Relaxed structures from a DFT study of atomic H adsorbed on Al/Sc-terminated Al3Sc(111) precovered with 2.5 (MeCp) per nm²

They can include metastable forms and reference structures, such as a clean host or a free molecule. Learned potentials proposed many of the starting structures, and made any amorphous part.

A slab (Al84C30H36Sc28), relaxed in rev-vdW-DF2 with the first 56 atoms held:
178
Lattice="15.3199 0 0 -7.66 13.2674 0 0 0 25" pbc="T T F"
Sc 0 0 6
Al 7.66 0 6
Al 2.736 0.948 6
Al 10.396 0.948 6
Sc 5.471 1.895 6
Al 13.131 1.895 6
Al 0.547 2.843 6
Al 8.207 2.843 6
Al 3.283 3.791 6
Sc 10.943 3.791 6
Al -1.641 4.738 6
Al 6.019 4.738 6
Sc 1.094 5.686 6
Al 8.754 5.686 6
Al -3.83 6.634 6
Al 3.83 6.634 6
Al -1.094 7.581 6
Sc 6.566 7.581 6
Al 1.641 8.529 6
Al 9.301 8.529 6
Sc -3.283 9.477 6
Al 4.377 9.477 6
Al -0.547 10.424 6
Al 7.113 10.424 6
Al -5.471 11.372 6
Sc 2.189 11.372 6
Al -2.736 12.32 6
Al 4.924 12.32 6
Al 6.019 0.316 8.364
Al 13.678 0.316 8.364
Al 1.094 1.264 8.364
Sc 8.754 1.264 8.364
Al 3.83 2.211 8.364
Al 11.49 2.211 8.364
Sc -1.094 3.159 8.364
Al 6.566 3.159 8.364
Al 1.641 4.107 8.364
Al 9.301 4.107 8.364
Sc 4.377 5.054 8.364
Al 12.037 5.054 8.364
Al -0.547 6.002 8.364
Al 7.113 6.002 8.364
Al 2.189 6.95 8.364
Sc 9.848 6.95 8.364
Al -2.736 7.897 8.364
Al 4.924 7.897 8.364
Sc 0 8.845 8.364
Al 7.66 8.845 8.364
Al -4.924 9.793 8.364
Al 2.736 9.793 8.364
Al -2.189 10.74 8.364
Sc 5.471 10.74 8.364
Al 0.547 11.688 8.364
Al 8.207 11.688 8.364
Sc -4.377 12.636 8.364
Al 3.283 12.636 8.364
Sc 12.026 0.635 10.72
Al -0.572 1.616 10.741
Sc 2.166 2.53 10.695
Sc 7.685 4.435 10.689
Sc -2.184 6.319 10.701
Sc 3.303 8.187 10.736
Sc 8.78 10.139 10.727
Sc -1.087 11.99 10.682
Al -5.967 12.975 10.742
Al 4.388 0.675 10.794
Al 7.077 1.577 10.807
Al 9.802 2.495 10.788
Al 4.939 3.439 10.783
Al 12.596 3.47 10.766
Al 0.001 4.435 10.829
Al 2.728 5.332 10.82
Al 10.394 5.405 10.766
Al 5.514 6.303 10.83
Al 0.554 7.247 10.821
Al 8.188 7.297 10.775
Al -4.363 8.227 10.829
Al -1.65 9.165 10.806
Al 6.043 9.154 10.819
Al 1.127 10.127 10.807
Al -3.803 11.078 10.844
Al 3.829 11.062 10.828
Al 6.535 11.969 10.764
Al 1.629 12.949 10.87
Sc 0.007 0.025 13.023
Al 3.869 6.489 13.038
Al -0.503 10.387 13.043
Al 10.349 1.011 13.149
Al 0.476 2.798 13.091
Al 3.426 3.688 13.135
Sc 10.898 3.798 13.092
Al 6.021 4.543 13.074
Al 8.827 5.736 13.065
Al -1.079 7.639 13.086
Al 1.594 8.547 13.063
Al 9.302 8.473 13.083
Al 4.459 9.526 13.092
Al -5.472 11.533 13.099
Al 5.012 12.308 13.141
Al -2.709 12.521 13.08
Al 7.589 0.08 13.165
Al 13.13 1.909 13.24
Al 8.146 2.79 13.207
Al -1.7 4.683 13.167
Al 11.489 6.62 13.152
Al 7.125 10.478 13.186
Al 2.766 0.984 13.261
Sc 1.092 5.636 13.609
Sc 6.566 7.541 13.623
Sc -3.313 9.535 13.563
Sc 2.228 11.394 13.661
H 9.17 4.189 14.092
Sc 5.498 1.877 14.419
H 4.764 5.784 15.621
C -4.119 10.787 15.588
H -4.708 11.702 15.562
H 7.4 5.217 15.661
C 6.958 6.21 15.698
C 5.569 6.51 15.674
C -4.639 9.474 15.739
C -2.701 10.704 15.688
H -2.018 11.549 15.698
C 2.004 6.417 15.799
C 0.622 6.735 15.816
H 2.827 7.124 15.844
H 9.627 9.228 15.796
H 11.398 1.112 15.95
H 1.158 2.284 15.903
C 0.825 4.435 15.93
H 3.057 4.451 15.947
C 2.125 5.002 15.857
C -0.102 5.515 15.87
C 7.653 7.426 15.944
H 0.199 7.734 15.855
C 5.423 7.908 15.88
H 2.023 9.127 15.931
C -2.367 9.343 15.922
C 2.134 10.205 15.867
H 0.014 10.92 15.909
C 3.356 10.927 15.912
C 1.074 11.152 15.862
C 1.652 12.448 15.902
H 8.776 0.122 15.977
H -0.545 2.767 16.05
H -1.179 5.406 15.98
H 10.811 6.621 15.996
H 4.481 8.432 16.011
C -3.561 8.576 15.974
H 4.352 10.507 16.013
H 6.528 10.649 15.959
C 3.066 12.317 15.962
H 5.052 13.184 16.003
H 8.753 2.319 16.123
H 8.724 7.499 16.111
C 6.712 8.479 16.079
H -1.371 8.962 16.131
C 0.482 3.035 16.341
H -2.763 6.599 16.3
C 11.689 0.129 16.352
C 4.758 0.828 16.535
C -3.684 7.171 16.475
H -3.552 13.228 16.512
C 6.177 0.812 16.583
C 4.337 2.177 16.578
H 3.305 2.511 16.592
C 6.97 9.865 16.595
H -0.862 13.19 16.635
C 6.644 2.153 16.675
C 5.497 2.993 16.655
H 8.043 10.083 16.677
H 5.518 4.075 16.762
C 8.058 2.59 16.934
H 8.115 3.68 17.062
H 0.553 2.948 17.44
H 11.722 0.214 17.452
H -3.871 7.177 17.563
H 6.536 9.973 17.604
H 8.437 2.129 17.86

A slab (Al84C30H36Sc28), relaxed in rev-vdW-DF2 with the first 56 atoms held:
178
Lattice="15.3199 0 0 -7.66 13.2674 0 0 0 25" pbc="T T F"
Sc 0 0 6
Al 7.66 0 6
Al 2.736 0.948 6
Al 10.396 0.948 6
Sc 5.471 1.895 6
Al 13.131 1.895 6
Al 0.547 2.843 6
Al 8.207 2.843 6
Al 3.283 3.791 6
Sc 10.943 3.791 6
Al -1.641 4.738 6
Al 6.019 4.738 6
Sc 1.094 5.686 6
Al 8.754 5.686 6
Al -3.83 6.634 6
Al 3.83 6.634 6
Al -1.094 7.581 6
Sc 6.566 7.581 6
Al 1.641 8.529 6
Al 9.301 8.529 6
Sc -3.283 9.477 6
Al 4.377 9.477 6
Al -0.547 10.424 6
Al 7.113 10.424 6
Al -5.471 11.372 6
Sc 2.189 11.372 6
Al -2.736 12.32 6
Al 4.924 12.32 6
Al 6.019 0.316 8.364
Al 13.678 0.316 8.364
Al 1.094 1.264 8.364
Sc 8.754 1.264 8.364
Al 3.83 2.211 8.364
Al 11.49 2.211 8.364
Sc -1.094 3.159 8.364
Al 6.566 3.159 8.364
Al 1.641 4.107 8.364
Al 9.301 4.107 8.364
Sc 4.377 5.054 8.364
Al 12.037 5.054 8.364
Al -0.547 6.002 8.364
Al 7.113 6.002 8.364
Al 2.189 6.95 8.364
Sc 9.848 6.95 8.364
Al -2.736 7.897 8.364
Al 4.924 7.897 8.364
Sc 0 8.845 8.364
Al 7.66 8.845 8.364
Al -4.924 9.793 8.364
Al 2.736 9.793 8.364
Al -2.189 10.74 8.364
Sc 5.471 10.74 8.364
Al 0.547 11.688 8.364
Al 8.207 11.688 8.364
Sc -4.377 12.636 8.364
Al 3.283 12.636 8.364
Sc 12.025 0.636 10.72
Al -0.574 1.616 10.741
Sc 2.165 2.531 10.695
Sc 7.684 4.436 10.689
Sc -2.185 6.32 10.702
Sc 3.302 8.188 10.735
Sc 8.778 10.14 10.729
Sc -1.087 11.991 10.683
Al -5.97 12.976 10.741
Al 4.387 0.675 10.793
Al 7.075 1.58 10.803
Al 9.801 2.498 10.787
Al 4.937 3.44 10.784
Al 12.593 3.471 10.764
Al -0.001 4.436 10.828
Al 2.725 5.333 10.818
Al 10.393 5.408 10.767
Al 5.512 6.304 10.831
Al 0.553 7.25 10.824
Al 8.186 7.298 10.774
Al -4.364 8.228 10.83
Al -1.652 9.167 10.803
Al 6.04 9.157 10.822
Al 1.126 10.128 10.809
Al -3.804 11.08 10.845
Al 3.826 11.064 10.827
Al 6.532 11.969 10.765
Al 1.627 12.951 10.87
Sc 0.004 0.027 13.022
Al 3.86 6.489 13.037
Al -0.51 10.385 13.042
Al 10.346 1.016 13.146
Al 0.473 2.799 13.089
Al 3.419 3.694 13.137
Sc 10.894 3.801 13.092
Al 6.018 4.547 13.074
Al 8.822 5.738 13.068
Al -1.085 7.645 13.087
Al 9.298 8.473 13.083
Al 1.595 8.551 13.067
Al 4.447 9.535 13.095
Al -5.475 11.537 13.098
Al 5.006 12.309 13.146
Al -2.712 12.526 13.082
Al 7.58 0.091 13.159
Al 13.127 1.91 13.241
Al 8.141 2.794 13.207
Al -1.705 4.682 13.162
Al 11.489 6.623 13.156
Al 7.122 10.482 13.186
Al 2.763 0.986 13.259
Sc 1.083 5.638 13.609
Sc 6.557 7.546 13.617
Sc -3.32 9.542 13.566
Sc 2.216 11.403 13.662
H 9.168 4.194 14.094
Sc 5.49 1.887 14.421
H 4.729 5.805 15.611
C -4.16 10.793 15.582
H -4.765 11.699 15.556
H 7.362 5.224 15.669
C 6.925 6.22 15.699
C 5.537 6.527 15.664
C -4.656 9.471 15.737
C -2.742 10.735 15.688
H -2.074 11.592 15.7
C 1.956 6.436 15.808
C 0.568 6.727 15.811
H 0.124 7.717 15.845
H 9.615 9.205 15.794
C 1.023 11.207 15.848
H 8.764 0.178 15.942
H 11.401 1.121 15.942
H 1.174 2.283 15.89
C 0.814 4.431 15.927
C 2.104 5.024 15.867
C -0.133 5.493 15.857
H 2.765 7.159 15.86
C 7.626 7.432 15.943
C 5.399 7.927 15.86
C -2.384 9.383 15.931
C 2.065 10.242 15.881
C 3.299 10.942 15.937
H -0.041 10.995 15.883
C 1.624 12.494 15.883
H -0.533 2.746 16.049
H 3.045 4.491 15.967
H -1.208 5.362 15.958
H 10.854 6.617 15.994
H 4.458 8.457 15.98
C -3.563 8.594 15.981
H 1.935 9.166 15.952
H 6.437 10.654 15.989
C 3.035 12.338 15.967
H 5.035 13.172 16.02
H 8.727 2.375 16.128
H 8.696 7.498 16.118
C 6.69 8.493 16.065
H -1.381 9.022 16.147
H 4.285 10.505 16.057
C 0.493 3.025 16.335
H -2.727 6.64 16.343
C 11.672 0.136 16.356
C 4.738 0.848 16.537
C -3.666 7.19 16.488
H -3.573 13.247 16.514
C 6.156 0.835 16.595
C 4.315 2.197 16.572
H 3.282 2.53 16.576
C 6.952 9.878 16.577
H 8.02 10.13 16.575
C 6.621 2.176 16.684
C 5.473 3.015 16.653
H -0.881 13.214 16.656
H 5.492 4.097 16.755
C 8.032 2.617 16.949
H 8.08 3.704 17.107
H 0.572 2.935 17.433
H 11.695 0.232 17.456
H -3.882 7.199 17.571
H 6.598 9.962 17.62
H 8.42 2.134 17.86

A slab (Al84C30H36Sc28), relaxed in rev-vdW-DF2 with the first 56 atoms held:
178
Lattice="15.3199 0 0 -7.66 13.2674 0 0 0 25" pbc="T T F"
Sc 0 0 6
Al 7.66 0 6
Al 2.736 0.948 6
Al 10.396 0.948 6
Sc 5.471 1.895 6
Al 13.131 1.895 6
Al 0.547 2.843 6
Al 8.207 2.843 6
Al 3.283 3.791 6
Sc 10.943 3.791 6
Al -1.641 4.738 6
Al 6.019 4.738 6
Sc 1.094 5.686 6
Al 8.754 5.686 6
Al -3.83 6.634 6
Al 3.83 6.634 6
Al -1.094 7.581 6
Sc 6.566 7.581 6
Al 1.641 8.529 6
Al 9.301 8.529 6
Sc -3.283 9.477 6
Al 4.377 9.477 6
Al -0.547 10.424 6
Al 7.113 10.424 6
Al -5.471 11.372 6
Sc 2.189 11.372 6
Al -2.736 12.32 6
Al 4.924 12.32 6
Al 6.019 0.316 8.364
Al 13.678 0.316 8.364
Al 1.094 1.264 8.364
Sc 8.754 1.264 8.364
Al 3.83 2.211 8.364
Al 11.49 2.211 8.364
Sc -1.094 3.159 8.364
Al 6.566 3.159 8.364
Al 1.641 4.107 8.364
Al 9.301 4.107 8.364
Sc 4.377 5.054 8.364
Al 12.037 5.054 8.364
Al -0.547 6.002 8.364
Al 7.113 6.002 8.364
Al 2.189 6.95 8.364
Sc 9.848 6.95 8.364
Al -2.736 7.897 8.364
Al 4.924 7.897 8.364
Sc 0 8.845 8.364
Al 7.66 8.845 8.364
Al -4.924 9.793 8.364
Al 2.736 9.793 8.364
Al -2.189 10.74 8.364
Sc 5.471 10.74 8.364
Al 0.547 11.688 8.364
Al 8.207 11.688 8.364
Sc -4.377 12.636 8.364
Al 3.283 12.636 8.364
Sc 12.033 0.626 10.707
Sc 2.196 2.505 10.74
Sc 7.677 4.451 10.731
Sc -2.175 6.316 10.689
Al 8.253 7.286 10.739
Sc 3.268 8.218 10.714
Al 5.993 9.197 10.745
Sc 8.735 10.101 10.686
Sc -1.081 12.02 10.686
Al 4.397 0.613 10.838
Al -0.551 1.559 10.828
Al 7.092 1.59 10.806
Al 9.849 2.564 10.797
Al 4.938 3.464 10.828
Al 12.556 3.481 10.799
Al 0.018 4.444 10.82
Al 2.724 5.382 10.823
Al 10.422 5.395 10.844
Al 5.432 6.279 10.767
Al -4.36 8.253 10.805
Al -1.668 9.19 10.84
Al 1.063 10.099 10.777
Al -3.834 11.027 10.781
Al 3.853 11.048 10.762
Al 6.593 12.016 10.783
Al -6.037 12.911 10.801
Al 1.632 12.996 10.768
Al 0.532 7.276 10.87
Al 2.715 0.795 13.037
Sc 6.565 7.6 13.022
Al 10.338 0.973 13.116
Al 13.088 1.952 13.077
Al 8.151 2.77 13.082
Al 0.475 2.865 13.066
Al 3.325 3.869 13.09
Al -1.656 4.685 13.056
Al 8.741 5.846 13.093
Al -3.805 6.814 13.099
Al 1.59 8.623 13.147
Al 7.06 10.371 13.106
Al -5.389 11.29 13.143
Sc 2.201 11.406 13.085
Al -2.781 12.125 13.073
Al 4.927 12.226 13.091
Al 0.043 13.265 13.122
Al 6.013 4.79 13.183
Al 3.895 6.627 13.152
Al -1.183 7.715 13.155
Al 9.315 8.553 13.243
Al 4.377 9.463 13.234
Al -0.577 10.435 13.257
Sc 5.405 1.867 13.604
Sc 10.854 3.831 13.595
Sc 1.088 5.735 13.643
Sc 7.607 13.233 13.632
H 3.384 12.722 14.074
Sc -3.307 9.467 14.388
H 9.391 6.003 15.549
H 3.486 0.156 15.558
C 4.302 0.871 15.623
C 9.965 5.078 15.585
C 5.684 0.546 15.698
H 8.351 3.549 15.714
C 9.413 3.772 15.701
H -1.548 12.813 15.675
C 0.767 0.785 15.845
C -0.605 1.14 15.78
H -1.002 2.15 15.773
C 4.176 2.274 15.817
C 11.373 4.967 15.758
H -1.196 5.252 15.834
C -0.139 5.503 15.81
H -3.25 5.799 15.808
C 6.296 13.207 15.825
H 9.534 0.887 15.905
H 1.605 1.471 15.913
H 3.24 2.817 15.912
H 0.843 3.497 15.939
C 0.937 4.576 15.862
H 5.359 4.995 15.929
C 2.145 5.319 15.935
C 0.416 6.811 15.851
H -0.138 7.744 15.904
C -6.813 12.638 15.945
H 5.212 13.133 15.883
C 6.392 1.748 15.97
C 10.462 2.854 15.988
C 11.67 3.599 16
C 1.83 6.705 15.956
H 3.786 7.64 15.982
H 2.428 8.787 15.994
H 7.476 9.949 16.002
H 5.779 10.47 16.017
C 7.19 12.106 15.963
C 5.467 2.82 16.067
H 3.144 4.918 16.071
H -5.901 12.067 16.09
H 7.457 1.804 16.176
H -0.166 10.039 16.176
H 12.647 3.197 16.256
H 10.555 7.537 16.431
C 2.764 7.804 16.359
H -5.612 10.072 16.446
C 6.788 10.723 16.376
H 11.221 0.891 16.462
C 10.279 1.453 16.486
C -4.129 8.415 16.475
C -4.574 9.756 16.488
C 5.732 4.199 16.595
C -2.715 8.422 16.588
C -3.432 10.593 16.613
H -2.082 7.543 16.675
C -2.274 9.771 16.692
H -3.434 11.676 16.708
H 6.803 4.381 16.751
C -0.877 10.232 16.997
H -0.858 11.313 17.199
H 9.934 1.475 17.535
H 2.819 7.856 17.46
H 6.779 10.657 17.479
H 5.234 4.325 17.571
H -0.492 9.72 17.894

A slab (Al84C30H36Sc28), relaxed in rev-vdW-DF2 with the first 56 atoms held:
178
Lattice="15.3199 0 0 -7.66 13.2674 0 0 0 25" pbc="T T F"
Sc 0 0 6
Al 7.66 0 6
Al 2.736 0.948 6
Al 10.396 0.948 6
Sc 5.471 1.895 6
Al 13.131 1.895 6
Al 0.547 2.843 6
Al 8.207 2.843 6
Al 3.283 3.791 6
Sc 10.943 3.791 6
Al -1.641 4.738 6
Al 6.019 4.738 6
Sc 1.094 5.686 6
Al 8.754 5.686 6
Al -3.83 6.634 6
Al 3.83 6.634 6
Al -1.094 7.581 6
Sc 6.566 7.581 6
Al 1.641 8.529 6
Al 9.301 8.529 6
Sc -3.283 9.477 6
Al 4.377 9.477 6
Al -0.547 10.424 6
Al 7.113 10.424 6
Al -5.471 11.372 6
Sc 2.189 11.372 6
Al -2.736 12.32 6
Al 4.924 12.32 6
Al 6.019 0.316 8.364
Al 13.678 0.316 8.364
Al 1.094 1.264 8.364
Sc 8.754 1.264 8.364
Al 3.83 2.211 8.364
Al 11.49 2.211 8.364
Sc -1.094 3.159 8.364
Al 6.566 3.159 8.364
Al 1.641 4.107 8.364
Al 9.301 4.107 8.364
Sc 4.377 5.054 8.364
Al 12.037 5.054 8.364
Al -0.547 6.002 8.364
Al 7.113 6.002 8.364
Al 2.189 6.95 8.364
Sc 9.848 6.95 8.364
Al -2.736 7.897 8.364
Al 4.924 7.897 8.364
Sc 0 8.845 8.364
Al 7.66 8.845 8.364
Al -4.924 9.793 8.364
Al 2.736 9.793 8.364
Al -2.189 10.74 8.364
Sc 5.471 10.74 8.364
Al 0.547 11.688 8.364
Al 8.207 11.688 8.364
Sc -4.377 12.636 8.364
Al 3.283 12.636 8.364
Sc 12.045 0.639 10.703
Sc 2.207 2.506 10.735
Sc 7.678 4.446 10.738
Sc -2.185 6.316 10.689
Al 8.256 7.287 10.738
Sc 3.272 8.223 10.714
Al 6.015 9.189 10.717
Sc 8.74 10.11 10.682
Sc -1.072 12.021 10.685
Al 4.41 0.616 10.832
Al -0.539 1.574 10.824
Al 7.104 1.589 10.816
Al 9.861 2.539 10.832
Al 4.941 3.471 10.834
Al 12.571 3.489 10.801
Al 0.024 4.443 10.803
Al 2.721 5.388 10.827
Al 10.419 5.393 10.847
Al 5.433 6.288 10.77
Al 0.526 7.244 10.824
Al -4.364 8.263 10.795
Al 1.054 10.079 10.785
Al -3.826 11.03 10.78
Al 3.868 11.047 10.769
Al 6.574 12.021 10.82
Al -6.034 12.918 10.809
Al 1.648 12.974 10.762
Al -1.667 9.184 10.853
Al 2.754 0.805 13.031
Al -1.607 4.71 13.048
Sc 6.568 7.62 13.023
Al 13.135 1.98 13.081
Al 8.2 2.769 13.087
Al 0.506 2.893 13.068
Al 3.331 3.882 13.102
Al 8.743 5.849 13.098
Al 3.881 6.66 13.146
Al -3.81 6.848 13.082
Al 1.537 8.568 13.114
Al 7.08 10.396 13.092
Al -5.366 11.284 13.134
Sc 2.199 11.343 13.083
Al -2.77 12.133 13.079
Al 4.888 12.285 13.141
Al 0.082 13.255 13.118
Al 10.384 0.918 13.17
Al 6.009 4.814 13.185
Al -1.188 7.701 13.176
Al 4.448 9.515 13.183
Al -0.596 10.437 13.249
Al 9.322 8.567 13.254
Sc 5.448 1.873 13.594
Sc 10.895 3.848 13.566
Sc 7.651 13.247 13.601
Sc 1.108 5.749 13.714
H 2.776 9.673 14.053
Sc -3.294 9.479 14.424
H 9.444 6.014 15.542
H 3.585 0.173 15.604
C 4.403 0.885 15.649
C 10.05 5.109 15.569
C 5.785 0.557 15.687
C 9.555 3.788 15.736
C 11.469 5.054 15.68
H -3.186 5.913 15.689
H -1.45 12.823 15.663
C 0.85 0.796 15.8
C -0.533 1.113 15.777
H -0.957 2.111 15.795
C 4.286 2.289 15.832
H 8.507 3.519 15.8
C 6.404 13.159 15.829
H 1.67 1.506 15.854
C 6.506 1.761 15.921
H 3.354 2.836 15.944
C 11.827 3.704 15.938
C 0.955 4.591 15.927
H -1.164 5.307 15.907
C -0.103 5.537 15.885
C 0.475 6.835 15.925
H 3.829 7.676 15.922
H 7.647 9.927 15.917
C 7.33 12.082 15.93
C -6.689 12.65 15.884
H 5.324 13.05 15.91
H 9.784 0.919 15.99
C 5.586 2.837 16.031
C 10.648 2.916 15.993
H 0.844 3.513 15.994
H 5.273 4.987 16.015
C 2.177 5.313 15.991
C 1.886 6.703 16.02
H -0.06 7.779 15.973
H 5.948 10.427 16.041
H -5.759 12.102 16.002
H 7.577 1.809 16.096
H 3.168 4.891 16.118
H -0.121 10.086 16.139
H 12.828 3.347 16.162
H 2.457 8.785 16.151
C 6.973 10.687 16.344
H 11.498 0.988 16.448
H 6.918 4.507 16.436
C 2.844 7.788 16.406
C 10.541 1.519 16.52
C 5.863 4.221 16.539
H 10.597 7.57 16.499
C -4.081 8.443 16.529
C -4.514 9.789 16.548
H -5.549 10.114 16.529
C -2.664 8.44 16.617
C -3.363 10.616 16.648
H -2.036 7.556 16.696
C -2.211 9.786 16.71
H -3.354 11.699 16.744
C -0.806 10.239 16.991
H -0.785 11.311 17.236
H 7.031 10.603 17.444
H 3.009 7.763 17.497
H 10.257 1.545 17.587
H 5.61 4.28 17.612
H -0.39 9.693 17.852
